1. cubic C (space group Fd-3m, #227), substitutional silver, charge +1, spin 1, about C3v symmetry, nucleus: C with 3 C at 1.50 Å and 1 Ag at 1.90 Å, 3.03 Å from the atom with the most spin: HSE06 hybrid DFT smallest-magnitude principal value of the ¹³C hyperfine tensor -1.11 MHz, intermediate-magnitude principal value of the ¹³C hyperfine tensor -1.11 MHz, largest-magnitude principal component of the carbon-13 HFC tensor -15.2 MHz, core contribution to A_iso(¹³C) 5.34 MHz
2. GaAs, oxygen substituting for arsenic adjacent to magnesium substituting for gallium, charge -2, Cs symmetry, local vibrational mode: the highest of 3: r2SCAN meta-GGA harmonic vibrational wavenumber 532 cm-1, harmonic wavenumber for a supercell of 64 lattice sites with single-k-point sampling 524 cm-1, harmonic frequency ω with the defect oxygen atom labeled as ¹⁸O instead of ¹⁶O 505 cm-1
3. N diffusion along the Σ7 (321)[-111] symmetric tilt grain boundary in bcc Ta: DFT (PBEsol) (remark: the same calculation in r2SCAN missed its lab check) interstitial N migration energy along [-111] 1.30 eV, interstitial N migration energy along [1-45] 2.21 eV
4. IrAl (space group Pm-3m), Os on Al's site: r2SCAN meta-GGA (remark: not checked against measurements; the ideal crystal is unstable in this method) defect formation energy of dissolved Os, chemical potentials fixed by bulk Os and bulk Al 5.05 eV